Relaxed structures from a DFT study of the reaction Ta-O-H* + LaCp3 → Ta-O-La(C5H5)2* + CpH (next cycle's ligand exchange; following O-H* + TaCl5 → O-TaCl4* + HCl and then O-TaCl4* + H2O → O-TaCl3(OH)* + HCl and then O-TaCl3(OH)* + H2O → O-TaCl2(OH)2* + HCl and then O-TaCl2(OH)2* + H2O → O-TaCl(OH)3* + HCl and then O-TaCl(OH)3* + H2O → O-Ta(OH)4* + HCl; the grafted Ta is bonded to one O and one OH of the surface) on α-cristobalite SiO2(101) with 4.9 single silanols per nm²

They can include metastable forms, forms that only their symmetry keeps from distorting, and reference structures, such as a clean host or a free molecule. Many lattices were held, and may come from another functional. Learned potentials proposed many of the starting structures, and made any amorphous part.

A slab (15 C, 34 H, 1 La, 68 O, 32 Si and 1 Ta atoms), relaxed in r2SCAN+rVV10 with the first 40 atoms held:
151
Lattice="12.8567 0 0 -2.0524 12.6918 0 0 0 27.5" pbc="T T F"
H 7.08 2.814 6
H 3.353 5.987 6
H -0.375 9.16 6
H 8.755 12.333 6
H 1.73 0.184 6.474
H 10.859 3.357 6.474
H 7.132 6.53 6.474
H 3.405 9.703 6.474
O 5.86 1.102 7.332
O 2.133 4.275 7.332
O 11.262 7.448 7.332
O 7.535 10.621 7.332
Si 6.589 2.542 7.355
Si 2.862 5.715 7.355
Si -0.866 8.888 7.355
Si 8.264 12.061 7.355
Si 2.254 0.295 7.843
O 9.267 0.518 7.773
Si 11.383 3.467 7.843
O 5.539 3.691 7.773
Si 7.656 6.64 7.843
O 1.812 6.864 7.773
Si 3.929 9.813 7.843
O 10.941 10.037 7.773
O 0 2.816 7.898
O 9.129 5.989 7.898
O 5.402 9.162 7.898
O 1.675 12.335 7.898
Si 5.232 0.017 8.345
O 2.383 1.84 8.29
Si 1.505 3.19 8.345
O 11.512 5.013 8.29
Si 10.634 6.363 8.345
O 7.785 8.186 8.29
Si 6.907 9.536 8.345
O 4.058 11.358 8.29
O 7.806 2.577 8.414
O 4.078 5.75 8.414
O 0.351 8.923 8.414
O 9.481 12.096 8.414
Si 9.105 1.722 8.849
Si 5.374 4.891 8.843
O 10.409 2.676 8.867
O 6.681 5.844 8.868
Si 1.652 8.063 8.857
O 2.954 9.02 8.863
Si 10.784 11.238 8.862
O -0.776 12.2 8.863
O 5.229 0.662 9.824
O 1.525 3.85 9.81
O 10.675 6.985 9.831
O 6.913 10.182 9.828
O 5.142 4.285 10.32
O 1.481 7.461 10.345
O 8.906 1.165 10.354
O 10.621 10.684 10.374
Si 0.852 3.634 11.249
Si 4.567 0.43 11.279
O 0.058 2.22 11.257
O 9.216 5.365 11.304
Si 10.011 6.774 11.279
O 5.495 8.521 11.27
Si 6.264 9.945 11.284
O 1.729 11.716 11.284
O 3.564 1.655 11.621
O -0.16 4.849 11.567
O 9.002 8.003 11.564
O 5.239 11.14 11.647
Si 5.678 4.496 11.828
Si 9.407 1.369 11.878
Si 1.961 7.712 11.878
Si -1.751 10.892 11.915
O 7.145 3.848 11.986
O 10.877 0.748 12.097
O 3.432 7.079 12.132
O 5.834 6.065 12.167
O 2.074 9.277 12.193
O -0.292 10.284 12.189
O 9.52 2.926 12.303
O -1.664 12.466 12.291
O 5.769 0.469 12.37
Si 12.418 1.149 12.374
O 2.024 3.664 12.36
Si 8.65 4.29 12.373
O 11.157 6.802 12.423
Si 4.985 7.424 12.351
O 7.441 9.973 12.397
Si 1.272 10.664 12.455
Si 3.34 2.807 12.737
Si -0.36 5.945 12.747
Si 8.768 9.106 12.727
O 8.378 0.567 12.839
O 4.641 3.758 12.827
O 0.915 6.926 12.835
O 10.027 10.109 12.848
Si 5.021 12.304 12.752
O 8.804 5.015 13.83
O -0.155 1.778 13.856
O 5.248 7.993 13.861
O 1.609 11.286 13.879
H 6.577 2.205 14.037
H -0.398 2.701 14.011
O -0.579 5.132 14.146
H 6.175 8.033 14.141
O 8.411 8.325 14.12
O 3.079 2.169 14.215
H 8.767 7.433 14.226
O 4.712 11.675 14.232
H 2.161 1.909 14.38
H 11.407 5.241 14.543
H 8.483 4.476 14.577
H 3.958 8.88 14.734
H 5.45 11.412 14.811
H 4.078 0.962 15.016
C 6.905 2.656 14.962
O 3.207 9.345 15.133
H 8.99 1.904 15.188
H 7.858 12.312 15.193
H 7.166 9.791 15.538
O 4.612 0.424 15.627
C 8.168 2.493 15.576
H 5.116 3.833 15.569
Ta 2.638 11.079 15.622
C 6.13 3.515 15.776
C 7.457 11.874 16.101
C 7.086 10.585 16.27
O 1.149 10.666 16.721
C 8.17 3.259 16.775
C 6.915 3.894 16.884
O 3.951 11.435 16.865
La 6.315 1.024 17.22
C 7.274 12.588 17.365
H 9.601 0.931 17.532
H 8.997 3.363 17.467
H 6.604 4.55 17.685
H 5.578 10.043 17.708
C 6.622 10.382 17.674
H 1.228 10.567 17.673
H 7.221 9.624 18.199
C 6.782 11.73 18.291
H 3.288 0.384 18.591
H 3.929 2.988 18.596
C 4.18 0.814 19.031
C 4.523 2.188 19.019
H 6.57 11.952 19.329
C 5.212 0.111 19.683
C 5.767 2.33 19.674
H 3.206 11.732 19.835
H 6.292 3.259 19.851
C 6.197 1.047 20.076
H 7.101 0.829 20.631

A slab (15 C, 34 H, 1 La, 68 O, 32 Si and 1 Ta atoms), relaxed in r2SCAN+rVV10 with the first 40 atoms held:
151
Lattice="12.8567 0 0 -2.0524 12.6918 0 0 0 27.5" pbc="T T F"
H 7.08 2.814 6
H 3.353 5.987 6
H -0.375 9.16 6
H 8.755 12.333 6
H 1.73 0.184 6.474
H 10.859 3.357 6.474
H 7.132 6.53 6.474
H 3.405 9.703 6.474
O 5.86 1.102 7.332
O 2.133 4.275 7.332
O 11.262 7.448 7.332
O 7.535 10.621 7.332
Si 6.589 2.542 7.355
Si 2.862 5.715 7.355
Si -0.866 8.888 7.355
Si 8.264 12.061 7.355
Si 2.254 0.295 7.843
O 9.267 0.518 7.773
Si 11.383 3.467 7.843
O 5.539 3.691 7.773
Si 7.656 6.64 7.843
O 1.812 6.864 7.773
Si 3.929 9.813 7.843
O 10.941 10.037 7.773
O 0 2.816 7.898
O 9.129 5.989 7.898
O 5.402 9.162 7.898
O 1.675 12.335 7.898
Si 5.232 0.017 8.345
O 2.383 1.84 8.29
Si 1.505 3.19 8.345
O 11.512 5.013 8.29
Si 10.634 6.363 8.345
O 7.785 8.186 8.29
Si 6.907 9.536 8.345
O 4.058 11.358 8.29
O 7.806 2.577 8.414
O 4.078 5.75 8.414
O 0.351 8.923 8.414
O 9.481 12.096 8.414
Si 5.373 4.891 8.842
Si 9.105 1.722 8.854
O 10.41 2.674 8.867
O 6.681 5.843 8.868
Si 1.653 8.063 8.851
O 2.953 9.023 8.865
Si 10.782 11.237 8.863
O -0.775 12.196 8.865
O 5.24 0.669 9.821
O 1.524 3.832 9.821
O 10.695 6.985 9.83
O 6.904 10.179 9.831
O 5.121 4.293 10.319
O 1.487 7.453 10.337
O 8.901 1.177 10.363
O 10.609 10.685 10.375
O 1.725 11.71 11.237
Si 4.573 0.423 11.267
O 0.08 2.174 11.269
Si 0.866 3.591 11.266
O 9.245 5.331 11.26
Si 10.03 6.746 11.275
O 5.503 8.504 11.275
Si 6.276 9.928 11.295
O 3.563 1.633 11.625
O -0.155 4.796 11.601
O 9.009 7.962 11.562
O 5.245 11.112 11.683
Si 5.683 4.487 11.82
Si 9.394 1.37 11.894
O 7.151 3.838 11.93
Si 1.97 7.701 11.866
Si 11.082 10.868 11.922
O 10.864 0.746 12.103
O 3.436 7.074 12.139
O 5.833 6.05 12.188
O 2.085 9.272 12.176
O -0.297 10.271 12.165
O 9.506 2.922 12.341
O -1.689 12.432 12.331
O 5.754 0.435 12.374
Si 12.405 1.127 12.397
O 2.039 3.632 12.376
Si 8.645 4.296 12.353
O 11.177 6.768 12.42
Si 4.992 7.414 12.36
O 7.46 9.94 12.395
Si 1.262 10.647 12.381
Si 3.361 2.784 12.747
Si -0.338 5.92 12.75
Si 8.771 9.051 12.74
O 8.36 0.561 12.846
O 4.662 3.733 12.825
O 0.912 6.94 12.825
Si 5.015 12.286 12.775
O 10.038 10.05 12.854
O 8.732 5.093 13.769
O 1.617 11.277 13.818
O -0.165 1.768 13.869
O 5.234 7.994 13.87
H 6.663 2.236 14.035
H 12.41 2.679 14.034
O -0.494 5.074 14.134
O 8.41 8.249 14.112
O 3.131 2.137 14.229
H 8.684 7.321 14.162
H 6.156 8.054 14.17
O 4.682 11.668 14.257
H 2.212 1.89 14.415
H 8.492 4.561 14.551
H 4.026 8.906 14.727
H -0.702 5.545 14.944
H 5.441 11.473 14.878
C 6.975 2.71 14.955
H 4.185 1.002 15.091
O 3.273 9.387 15.122
H 9.101 2.07 15.175
H 6.991 9.993 15.238
H 7.51 12.607 15.314
Ta 2.622 11.102 15.489
C 8.254 2.627 15.553
H 5.13 3.792 15.579
O 4.715 0.406 15.656
C 6.162 3.53 15.774
C 6.861 10.638 16.099
C 7.135 12.016 16.141
O 1.129 10.693 16.56
C 8.226 3.396 16.746
C 6.939 3.959 16.87
O 3.931 11.369 16.92
H 4.721 10.807 17.141
La 6.531 1.102 17.234
H 9.054 3.536 17.431
C 6.52 10.212 17.41
H 1.147 10.451 17.489
C 6.969 12.452 17.486
H 6.603 4.601 17.674
H 6.308 9.193 17.712
H 9.33 0.729 17.877
C 6.611 11.326 18.262
H 3.501 0.729 18.754
H 4.439 3.244 18.825
C 4.465 1.036 19.139
C 4.962 2.361 19.168
H 6.437 11.32 19.331
C 5.449 0.189 19.691
C 6.254 2.327 19.741
H 3.33 11.806 19.793
H 6.893 3.182 19.921
C 6.555 0.985 20.062
H 7.468 0.633 20.526

A slab (15 C, 34 H, 1 La, 68 O, 32 Si and 1 Ta atoms), relaxed in r2SCAN+rVV10 with the first 40 atoms held:
151
Lattice="12.8567 0 0 -2.0524 12.6918 0 0 0 27.5" pbc="T T F"
H 7.08 2.814 6
H 3.353 5.987 6
H -0.375 9.16 6
H 8.755 12.333 6
H 1.73 0.184 6.474
H 10.859 3.357 6.474
H 7.132 6.53 6.474
H 3.405 9.703 6.474
O 5.86 1.102 7.332
O 2.133 4.275 7.332
O 11.262 7.448 7.332
O 7.535 10.621 7.332
Si 6.589 2.542 7.355
Si 2.862 5.715 7.355
Si -0.866 8.888 7.355
Si 8.264 12.061 7.355
Si 2.254 0.295 7.843
O 9.267 0.518 7.773
Si 11.383 3.467 7.843
O 5.539 3.691 7.773
Si 7.656 6.64 7.843
O 1.812 6.864 7.773
Si 3.929 9.813 7.843
O 10.941 10.037 7.773
O 0 2.816 7.898
O 9.129 5.989 7.898
O 5.402 9.162 7.898
O 1.675 12.335 7.898
Si 5.232 0.017 8.345
O 2.383 1.84 8.29
Si 1.505 3.19 8.345
O 11.512 5.013 8.29
Si 10.634 6.363 8.345
O 7.785 8.186 8.29
Si 6.907 9.536 8.345
O 4.058 11.358 8.29
O 7.806 2.577 8.414
O 4.078 5.75 8.414
O 0.351 8.923 8.414
O 9.481 12.096 8.414
Si 5.373 4.891 8.843
Si 9.105 1.722 8.854
O 10.411 2.673 8.867
O 6.68 5.843 8.868
Si 1.653 8.063 8.85
O 2.953 9.023 8.865
Si 10.782 11.237 8.862
O -0.775 12.196 8.865
O 5.242 0.671 9.82
O 1.522 3.83 9.822
O 10.696 6.981 9.832
O 6.906 10.18 9.829
O 5.122 4.293 10.319
O 1.49 7.449 10.335
O 8.903 1.175 10.364
O 10.604 10.682 10.373
O 1.722 11.712 11.23
Si 4.573 0.423 11.264
O 0.083 2.168 11.273
Si 0.865 3.587 11.267
O 9.25 5.321 11.261
Si 10.035 6.735 11.279
O 5.512 8.498 11.272
Si 6.279 9.924 11.293
O 3.564 1.633 11.622
O -0.159 4.789 11.604
O 9.014 7.951 11.568
O 5.244 11.105 11.679
Si 5.686 4.483 11.82
Si 9.395 1.363 11.896
O 7.154 3.831 11.928
Si 1.977 7.702 11.861
Si 11.083 10.86 11.918
O 10.865 0.739 12.104
O 3.443 7.074 12.137
O 5.838 6.045 12.19
O 2.092 9.275 12.163
O -0.295 10.262 12.15
O 9.507 2.914 12.348
O -1.687 12.424 12.33
O 5.754 0.43 12.371
Si 12.407 1.118 12.397
O 2.04 3.629 12.376
Si 8.647 4.288 12.355
O 11.183 6.755 12.423
Si 5 7.41 12.359
O 7.466 9.938 12.39
Si 1.261 10.645 12.37
Si 3.363 2.782 12.746
Si 8.773 9.045 12.74
O 8.36 0.55 12.844
O 4.664 3.731 12.825
Si -0.326 5.918 12.752
O 0.92 6.944 12.823
Si 5.013 12.278 12.771
O 10.043 10.041 12.854
O 8.731 5.086 13.77
O 1.608 11.273 13.809
O -0.162 1.754 13.873
O 5.242 7.993 13.868
H 6.693 2.22 14.034
H 12.411 2.664 14.04
O -0.453 5.081 14.144
O 8.398 8.25 14.112
O 3.136 2.129 14.227
H 8.696 7.331 14.181
H 6.164 8.051 14.168
O 4.674 11.656 14.25
H 2.22 1.87 14.409
H 8.513 4.554 14.556
H 4.016 8.896 14.711
H 5.432 11.445 14.867
C 6.984 2.691 14.962
H -0.359 5.552 14.975
H 4.192 0.991 15.091
O 3.253 9.369 15.097
H 9.119 2.089 15.203
H 6.979 10.006 15.171
H 7.502 12.616 15.299
Ta 2.613 11.086 15.478
C 8.257 2.627 15.575
H 5.112 3.733 15.571
O 4.715 0.388 15.655
C 6.146 3.488 15.778
C 6.854 10.632 16.045
C 7.135 12.007 16.116
O 1.119 10.677 16.549
C 8.2 3.384 16.774
C 6.9 3.922 16.887
O 3.926 11.336 16.905
H 4.718 10.771 17.117
La 6.54 1.062 17.229
C 6.52 10.178 17.349
H 9.015 3.534 17.472
H 1.12 10.571 17.503
C 6.979 12.414 17.471
H 6.307 9.153 17.629
H 6.541 4.551 17.691
H 9.343 0.682 17.881
C 6.62 11.273 18.226
H 3.543 0.48 18.76
H 4.303 3.052 18.812
C 4.486 0.854 19.142
C 4.888 2.21 19.16
H 6.451 11.247 19.295
C 5.528 0.081 19.695
C 6.18 2.272 19.73
H 3.485 11.696 19.802
H 6.758 3.17 19.904
C 6.576 0.955 20.057
H 7.513 0.67 20.519

A slab (15 C, 34 H, 1 La, 68 O, 32 Si and 1 Ta atoms), relaxed in r2SCAN+rVV10 with the first 40 atoms held:
151
Lattice="12.8567 0 0 -2.0524 12.6918 0 0 0 27.5" pbc="T T F"
H 7.08 2.814 6
H 3.353 5.987 6
H -0.375 9.16 6
H 8.755 12.333 6
H 1.73 0.184 6.474
H 10.859 3.357 6.474
H 7.132 6.53 6.474
H 3.405 9.703 6.474
O 5.86 1.102 7.332
O 2.133 4.275 7.332
O 11.262 7.448 7.332
O 7.535 10.621 7.332
Si 6.589 2.542 7.355
Si 2.862 5.715 7.355
Si -0.866 8.888 7.355
Si 8.264 12.061 7.355
Si 2.254 0.295 7.843
O 9.267 0.518 7.773
Si 11.383 3.467 7.843
O 5.539 3.691 7.773
Si 7.656 6.64 7.843
O 1.812 6.864 7.773
Si 3.929 9.813 7.843
O 10.941 10.037 7.773
O 0 2.816 7.898
O 9.129 5.989 7.898
O 5.402 9.162 7.898
O 1.675 12.335 7.898
Si 5.232 0.017 8.345
O 2.383 1.84 8.29
Si 1.505 3.19 8.345
O 11.512 5.013 8.29
Si 10.634 6.363 8.345
O 7.785 8.186 8.29
Si 6.907 9.536 8.345
O 4.058 11.358 8.29
O 7.806 2.577 8.414
O 4.078 5.75 8.414
O 0.351 8.923 8.414
O 9.481 12.096 8.414
Si 5.374 4.892 8.844
Si 9.105 1.723 8.85
O 10.41 2.674 8.867
O 6.681 5.844 8.868
Si 1.653 8.063 8.85
O 2.953 9.023 8.865
Si 10.78 11.237 8.862
O -0.774 12.194 8.865
O 5.249 0.665 9.824
O 1.529 3.818 9.829
O 10.681 6.987 9.833
O 6.916 10.184 9.825
O 5.126 4.299 10.322
O 1.49 7.448 10.335
O 8.9 1.167 10.353
O 10.594 10.685 10.373
O 1.704 11.713 11.216
Si 4.572 0.415 11.264
O 0.079 2.165 11.278
Si 0.875 3.577 11.278
O 9.247 5.324 11.265
Si 10.031 6.737 11.286
O 5.52 8.492 11.255
Si 6.277 9.923 11.28
O 3.578 1.634 11.627
O -0.141 4.787 11.612
O 9.009 7.949 11.6
O 5.231 11.099 11.648
Si 5.69 4.488 11.824
Si 9.396 1.361 11.881
O 7.154 3.831 11.931
Si 1.977 7.704 11.86
Si 11.073 10.864 11.917
O 10.862 0.727 12.091
O 3.445 7.084 12.137
O -0.308 10.254 12.141
O 5.841 6.052 12.196
O 2.086 9.28 12.157
O 9.512 2.912 12.325
O -1.687 12.425 12.335
O 5.742 0.392 12.385
Si 12.4 1.116 12.4
O 2.04 3.6 12.4
Si 8.648 4.286 12.359
O 11.19 6.754 12.419
Si 5.004 7.417 12.354
O 7.455 9.953 12.386
Si 1.246 10.644 12.353
O 8.358 0.545 12.823
Si 3.38 2.773 12.762
O 4.663 3.743 12.826
Si -0.321 5.918 12.755
O 0.924 6.947 12.826
Si 8.758 9.061 12.752
Si 5.023 12.262 12.753
O 10.031 10.053 12.859
O 8.734 5.072 13.777
O 1.588 11.279 13.794
O -0.196 1.747 13.88
O 5.246 8.028 13.853
H 12.401 2.664 14.042
H 6.522 2.108 14.076
O -0.455 5.085 14.148
H 6.172 8.107 14.139
O 8.362 8.304 14.141
O 3.208 2.109 14.244
H 8.675 7.393 14.243
O 4.741 11.596 14.23
H 2.312 1.811 14.453
H 8.534 4.524 14.562
H 3.959 8.91 14.679
H 9.08 2.112 14.906
H 5.483 11.57 14.867
C 6.903 2.574 14.973
H -0.4 5.56 14.981
H 7.591 12.193 14.965
H 4.382 0.97 15.145
O 3.182 9.346 15.078
C 8.249 2.6 15.395
Ta 2.54 11.067 15.479
O 4.846 0.31 15.692
C 6.133 3.294 15.916
H 5.065 3.461 15.864
C 7.382 12.152 16.029
H 6.401 10.164 16.284
O 1.005 10.686 16.496
C 8.311 3.337 16.607
C 6.759 11.089 16.727
H 10.426 1.306 16.777
C 7.004 3.773 16.914
C 9.871 0.402 16.988
O 3.82 11.189 16.984
H 9.201 3.529 17.193
La 6.973 0.838 17.272
H 4.374 10.452 17.253
H 0.916 10.804 17.445
H 6.721 4.362 17.775
C 6.78 11.392 18.104
C 7.451 12.628 18.263
H 3.831 0.455 18.634
H 4.729 2.971 18.708
H 6.396 10.771 18.905
C 4.767 0.778 19.073
C 5.241 2.105 19.104
H 9.725 0.422 19.204
C 6.505 2.1 19.74
C 3.676 12.644 19.697
H 3.607 11.572 19.828
H 7.124 2.966 19.938
C 6.797 0.769 20.115
H 7.68 0.435 20.642

A slab (15 C, 34 H, 1 La, 68 O, 32 Si and 1 Ta atoms), relaxed in r2SCAN+rVV10 with the first 40 atoms held:
151
Lattice="12.8567 0 0 -2.0524 12.6918 0 0 0 27.5" pbc="T T F"
H 7.08 2.814 6
H 3.353 5.987 6
H -0.375 9.16 6
H 8.755 12.333 6
H 1.73 0.184 6.474
H 10.859 3.357 6.474
H 7.132 6.53 6.474
H 3.405 9.703 6.474
O 5.86 1.102 7.332
O 2.133 4.275 7.332
O 11.262 7.448 7.332
O 7.535 10.621 7.332
Si 6.589 2.542 7.355
Si 2.862 5.715 7.355
Si -0.866 8.888 7.355
Si 8.264 12.061 7.355
Si 2.254 0.295 7.843
O 9.267 0.518 7.773
Si 11.383 3.467 7.843
O 5.539 3.691 7.773
Si 7.656 6.64 7.843
O 1.812 6.864 7.773
Si 3.929 9.813 7.843
O 10.941 10.037 7.773
O 0 2.816 7.898
O 9.129 5.989 7.898
O 5.402 9.162 7.898
O 1.675 12.335 7.898
Si 5.232 0.017 8.345
O 2.383 1.84 8.29
Si 1.505 3.19 8.345
O 11.512 5.013 8.29
Si 10.634 6.363 8.345
O 7.785 8.186 8.29
Si 6.907 9.536 8.345
O 4.058 11.358 8.29
O 7.806 2.577 8.414
O 4.078 5.75 8.414
O 0.351 8.923 8.414
O 9.481 12.096 8.414
Si 5.374 4.892 8.844
Si 9.105 1.722 8.852
O 10.409 2.674 8.866
O 6.681 5.844 8.867
Si 1.652 8.063 8.853
O 2.954 9.021 8.865
Si 10.783 11.237 8.862
O -0.775 12.198 8.864
O 5.236 0.674 9.819
O 1.527 3.832 9.82
O 10.688 6.993 9.826
O 6.902 10.176 9.831
O 5.138 4.298 10.325
O 1.477 7.454 10.34
O 8.904 1.168 10.358
O 10.619 10.68 10.373
O 1.731 11.71 11.236
Si 4.569 0.429 11.265
O 0.059 2.202 11.273
Si 0.86 3.611 11.264
O 9.236 5.35 11.269
Si 10.016 6.767 11.268
O 5.499 8.513 11.291
Si 6.271 9.938 11.296
O 3.555 1.636 11.622
O -0.142 4.834 11.585
O 8.999 7.986 11.552
O 5.24 11.126 11.671
Si 5.682 4.496 11.832
Si 9.397 1.368 11.888
Si 1.96 7.696 11.869
Si 11.091 10.879 11.918
O 7.154 3.858 11.968
O 10.866 0.745 12.105
O 3.429 7.069 12.13
O 5.828 6.06 12.202
O 2.079 9.267 12.181
O -0.291 10.285 12.181
O 9.516 2.926 12.314
O -1.68 12.448 12.305
O 5.754 0.45 12.368
Si 12.406 1.136 12.392
O 2.029 3.635 12.382
Si 8.659 4.299 12.359
O 11.162 6.794 12.413
Si 4.979 7.419 12.368
O 7.456 9.96 12.397
Si 1.274 10.654 12.389
Si 3.353 2.785 12.747
Si 8.769 9.073 12.735
O 8.358 0.569 12.841
O 4.653 3.737 12.822
Si -0.359 5.939 12.752
O 0.912 6.93 12.838
O 10.038 10.069 12.849
Si 5.012 12.295 12.769
O 8.813 5.067 13.792
O 1.649 11.287 13.815
O -0.155 1.757 13.871
O 5.193 7.998 13.884
H 6.643 2.222 14.026
H -0.415 2.672 14.046
O 8.415 8.272 14.109
O 3.13 2.135 14.229
O -0.574 5.143 14.159
H 8.708 7.352 14.173
H 6.107 8.08 14.197
O 4.679 11.669 14.246
H 2.213 1.894 14.424
H 8.526 4.536 14.561
H 11.424 5.271 14.575
H 3.961 8.869 14.75
C 6.96 2.703 14.939
H 5.441 11.487 14.867
H 4.172 1.006 15.119
H 9.092 2.077 15.145
O 3.229 9.385 15.141
H 7.023 10.024 15.196
H 7.527 12.641 15.248
C 8.247 2.635 15.523
Ta 2.62 11.11 15.515
H 5.111 3.769 15.581
O 4.686 0.403 15.693
C 6.148 3.519 15.765
C 6.907 10.671 16.056
C 7.17 12.052 16.084
O 1.146 10.734 16.619
C 8.225 3.411 16.713
C 6.932 3.961 16.85
H 0.821 9.867 16.877
O 3.99 11.378 16.889
H 4.785 10.817 17.092
La 6.562 1.095 17.236
H 9.054 3.555 17.396
C 6.593 10.25 17.374
C 7.028 12.493 17.431
H 6.597 4.601 17.654
H 6.392 9.232 17.686
H 9.388 0.774 17.812
C 6.69 11.37 18.22
H 3.622 0.462 18.816
H 4.316 3.061 18.832
C 4.558 0.87 19.179
C 4.928 2.235 19.176
H 6.536 11.369 19.291
C 5.628 0.128 19.721
C 6.229 2.335 19.721
H 3.608 11.745 19.836
H 6.788 3.248 19.876
C 6.662 1.032 20.054
H 7.613 0.776 20.504

A slab (15 C, 34 H, 1 La, 68 O, 32 Si and 1 Ta atoms), relaxed in r2SCAN+rVV10 with the first 40 atoms held:
151
Lattice="12.8567 0 0 -2.0524 12.6918 0 0 0 27.5" pbc="T T F"
H 7.08 2.814 6
H 3.353 5.987 6
H -0.375 9.16 6
H 8.755 12.333 6
H 1.73 0.184 6.474
H 10.859 3.357 6.474
H 7.132 6.53 6.474
H 3.405 9.703 6.474
O 5.86 1.102 7.332
O 2.133 4.275 7.332
O 11.262 7.448 7.332
O 7.535 10.621 7.332
Si 6.589 2.542 7.355
Si 2.862 5.715 7.355
Si -0.866 8.888 7.355
Si 8.264 12.061 7.355
Si 2.254 0.295 7.843
O 9.267 0.518 7.773
Si 11.383 3.467 7.843
O 5.539 3.691 7.773
Si 7.656 6.64 7.843
O 1.812 6.864 7.773
Si 3.929 9.813 7.843
O 10.941 10.037 7.773
O 0 2.816 7.898
O 9.129 5.989 7.898
O 5.402 9.162 7.898
O 1.675 12.335 7.898
Si 5.232 0.017 8.345
O 2.383 1.84 8.29
Si 1.505 3.19 8.345
O 11.512 5.013 8.29
Si 10.634 6.363 8.345
O 7.785 8.186 8.29
Si 6.907 9.536 8.345
O 4.058 11.358 8.29
O 7.806 2.577 8.414
O 4.078 5.75 8.414
O 0.351 8.923 8.414
O 9.481 12.096 8.414
Si 5.373 4.891 8.843
Si 9.105 1.722 8.854
O 10.41 2.673 8.866
O 6.68 5.843 8.868
Si 1.653 8.063 8.851
O 2.953 9.023 8.865
Si 10.782 11.237 8.862
O -0.775 12.196 8.864
O 5.242 0.671 9.82
O 1.522 3.833 9.82
O 10.697 6.984 9.83
O 6.905 10.179 9.831
O 5.123 4.293 10.319
O 1.487 7.451 10.337
O 8.904 1.173 10.362
O 10.607 10.681 10.372
O 1.725 11.711 11.232
Si 4.574 0.423 11.265
O 0.079 2.177 11.269
Si 0.865 3.593 11.265
O 9.248 5.33 11.261
Si 10.032 6.746 11.275
O 5.506 8.501 11.272
Si 6.277 9.926 11.294
O 3.564 1.633 11.622
O -0.154 4.799 11.603
O 9.011 7.963 11.561
O 5.245 11.11 11.681
Si 5.685 4.485 11.82
Si 9.397 1.368 11.893
O 7.154 3.837 11.928
Si 1.973 7.702 11.863
Si 11.084 10.866 11.917
O 10.867 0.744 12.104
O 3.439 7.074 12.136
O 5.835 6.049 12.189
O 2.088 9.274 12.167
O -0.296 10.267 12.156
O 9.51 2.921 12.336
O -1.683 12.432 12.32
O 5.755 0.433 12.372
Si 12.409 1.125 12.394
O 2.04 3.632 12.374
Si 8.648 4.294 12.352
O 11.178 6.77 12.421
Si 4.995 7.413 12.359
O 7.461 9.937 12.395
Si 1.262 10.647 12.375
Si 3.361 2.783 12.745
Si 8.773 9.05 12.74
O 8.362 0.558 12.842
O 4.662 3.731 12.823
Si -0.336 5.925 12.75
O 0.916 6.944 12.825
Si 5.017 12.283 12.773
O 10.039 10.052 12.852
O 8.737 5.087 13.77
O 1.614 11.278 13.812
O -0.157 1.759 13.869
O 5.236 7.998 13.868
H 6.657 2.221 14.022
H 12.413 2.667 14.04
O -0.486 5.082 14.137
O 8.417 8.248 14.113
O 3.131 2.134 14.227
H 8.694 7.321 14.166
H 6.156 8.059 14.17
O 4.684 11.665 14.255
H 2.213 1.887 14.414
H 8.506 4.553 14.553
H 4.017 8.908 14.717
C 6.973 2.694 14.941
H 5.443 11.463 14.873
H -0.658 5.56 14.951
H 4.189 1.001 15.09
O 3.258 9.383 15.107
H 9.099 2.049 15.153
H 6.994 9.983 15.24
H 7.527 12.594 15.316
C 8.255 2.608 15.534
Ta 2.614 11.099 15.485
H 5.133 3.78 15.573
O 4.717 0.401 15.653
C 6.165 3.515 15.764
C 6.864 10.629 16.1
C 7.145 12.005 16.142
O 1.118 10.692 16.552
C 8.234 3.378 16.726
C 6.947 3.944 16.856
O 3.924 11.358 16.917
H 4.713 10.794 17.138
La 6.541 1.088 17.225
H 9.061 3.514 17.412
C 6.518 10.205 17.41
H 1.126 10.51 17.495
C 6.978 12.442 17.487
H 6.614 4.586 17.66
H 6.298 9.188 17.712
H 9.343 0.717 17.879
C 6.611 11.319 18.263
H 3.534 0.607 18.785
H 4.37 3.156 18.812
C 4.491 0.955 19.154
C 4.934 2.299 19.159
H 6.431 11.314 19.33
C 5.514 0.156 19.705
C 6.232 2.326 19.718
H 3.438 11.772 19.821
H 6.839 3.208 19.879
C 6.591 1.001 20.052
H 7.523 0.693 20.51
